crystal, symmetry, case, theory, remark, result
"bare Si0.5Ge0.5(100), with buckled dimers (p(2×2))", -, "C atom (in C5MoO5; bonded to O and Mo; one of 5 alike) of reacted Mo(CO)6 (split into C5MoO5 (on Ge and Si) and CO (on Si)), coverage 0.82 per nm²", HSE06 ΔSCF on r2SCAN+rVV10 geometries, "its lab check passed, but had no case like this; one random arrangement of the alloy; other products may be lower; less sure, as electrons probably drifted into a level that the hole pulls down", BE(C 1s) relative to E_vac of the surface prior to adsorption (single-line experimental calibration) 291.96 eV
an SnS-type monolayer of SiTe, -, relaxed from a polar start, HSE06 on r2SCAN+rVV10 geometries, not checked against measurements; another form is lower than the polar one, theoretical Eg 0.63 eV
Ru diffusion along the Σ5 (210)[001] symmetric tilt grain boundary in fcc Cu, -, -, PBEsol, the same calculation in r2SCAN missed its lab check, Em(Ru_Cu–V_Cu) along [001] 0.68 eV; Em(Ru_Cu–V_Cu) along [1-20] 0.86 eV; migration activation energy Em of interstitial(cy) Ru parallel to [001] 1.24 eV; migration activation energy Em of interstitial(cy) Ru parallel to [1-20] 1.57 eV
"tantalum interstitial in hydrogenated silicon nitride glass (SiN:H), 20 at.% hydrogen", -, "net charge 0, mean of per-cell minimum-energy sites", r2SCAN+rVV10 on r2SCAN geometries, not checked against measurements; the glass is a bond-switching model; the glass settled further in some cells, E_sol (ref. bulk Ta) 1.62 eV; solution energy relative to a free Ta atom -6.68 eV
zinc-blende gallium(III) phosphide, "F-43m, no. 216", "silicon incorporated on the phosphorus sublattice, total magnetization (μB): 1 for q = 0, 0 for q = -1", DD-r2SCAN, -, total mass-weighted distortion ΔQ (0/-1) 1.05 amu^½ Å; maximum atomic displacement between charge states 0 and -1 0.05 Å
Si-doped Zn₂SnO₄ (P₄₁₂₂) with 3.12% of the Zn sites substituted (7.7×10²⁰ cm⁻³), -, "dopants: neutral and periodic, site neighbors: 4 O, lattice: undoped r2SCAN, site symmetry: 2, SOC: off", r2SCAN, "the same calculation in HSE06 missed its lab check; another form is close in energy, and other methods may prefer it", EF − E_VBM 3.278 eV; upward shift of the absorption onset energy 1.266 eV; electron optical effective mass 0.476 mₑ; intraband plasma frequency 2.11 eV
wz-ZnS with a cation-site Cd concentration of 16.7%, -, "no applied stress, one SQS realization with cell contents Zn₄₀Cd₈S₄₈", r2SCAN+rVV10, not checked against measurements, √(C33^D/ρ) 5.73 km s⁻¹
monoclinic zirconium oxide, -, "complex formed by carbon incorporated on the oxygen sublattice and yttrium incorporated on the zirconium sublattice, charge 0, spin 1/2, on the O site with 3 Zr at a mean 2.09 Å, about C1 symmetry, nucleus: Zr with 7 O at 2.07 to 2.26 Å, 3.12 Å from the atom with the most spin", DD-PBE0 on HSE06 geometries, the isotropic part is numerically unsure by about 3 MHz; the isotropic part lacks core polarization, ⁹¹Zr isotropic hyperfine coupling constant -8.25 MHz